Simulation summary

Compound & Symmetry & Case & Theory & Remark & Result \\
\hline
hexagonal Ti6IrGe2 & No. 189 & V_{Ti} (q = 0) (14-fold site), 27 atoms per supercell & PBEsol+DMFT & - & max. long-lived d moment (PM state) 0.220 Bohr magnetons; largest equal-time local magnetic moment of any d shell 1.674 Bohr magnetons \\
cubic CrPt7 & No. 225 & Fe_{Cr}, 1 in every 4 substituted & PBEsol+DMFT & - & max. long-lived d moment (PM state) 4.050 Bohr magnetons; largest equal-time local magnetic moment of any d shell 4.183 Bohr magnetons \\
Hf2CoNi6 & - & (001) surface slab, film thickness ~12 Å, plane indexed on the ordered lattice, Pt replacing the outermost Ni atoms & PBEsol+DMFT & - & max. long-lived d moment (PM state) 0.541 Bohr magnetons; largest equal-time local magnetic moment of any d shell 1.492 Bohr magnetons; effective mass enhancement 1.558 \\
trigonal BaInCrF6 & No. 156 & Cd_{In}, 1 in every 6 substituted & PBEsol+DMFT & - & max. long-lived d moment (PM state) 2.932 Bohr magnetons; largest equal-time local magnetic moment of any d shell 3.012 Bohr magnetons \\
tetragonal CoPtZn2 & No. 123 & Al_{Zn}, 1 in every 16 substituted & PBEsol+DMFT & - & max. long-lived d moment (PM state) 0.852 Bohr magnetons; largest equal-time local magnetic moment of any d shell 1.518 Bohr magnetons \\
monoclinic Zr2Ta2MoC5 & No. 8 & P_{C} (next to 6 Ta), 1 in every 15 substituted & PBEsol+DMFT & - & max. long-lived d moment (PM state) 0.174 Bohr magnetons; largest equal-time local magnetic moment of any d shell 1.754 Bohr magnetons \\
tau-Co23B6 & - & - & PBEsol+DMFT & - & max. long-lived d moment (PM state) 1.170 Bohr magnetons; largest equal-time local magnetic moment of any d shell 1.757 Bohr magnetons \\
monoclinic Bi2MnNiO6 & No. 14 & - & PBEsol+DMFT & - & max. long-lived d moment (PM state) 2.940 Bohr magnetons; largest equal-time local magnetic moment of any d shell 3.128 Bohr magnetons \\
(110)-oriented tetragonal VNi8 surface & No. 139 & t_film = 10.4 Å & PBEsol+DMFT & - & max. long-lived d moment (PM state) 0.281 Bohr magnetons; largest equal-time local magnetic moment of any d shell 1.888 Bohr magnetons; effective mass enhancement 1.922 \\
rhombohedral Fe2Co3 & No. 166 & - & PBEsol+DMFT & not the ground state & max. long-lived d moment (PM state) 1.039 Bohr magnetons; largest equal-time local magnetic moment of any d shell 2.082 Bohr magnetons; effective mass enhancement 2.133 \\
orthorhombic TaTiCo6 & No. 25 & - & PBEsol+DMFT & - & max. long-lived d moment (PM state) 0.544 Bohr magnetons; largest equal-time local magnetic moment of any d shell 1.611 Bohr magnetons; effective mass enhancement 1.775 \\
inverse Heusler Mn2CoGa & F-43m & Cu substituting for Mn (next to 4 Co and 4 Mn), 1 in 16 & PBEsol+DMFT & - & max. long-lived d moment (PM state) 2.631 Bohr magnetons; largest equal-time local magnetic moment of any d shell 3.019 Bohr magnetons \\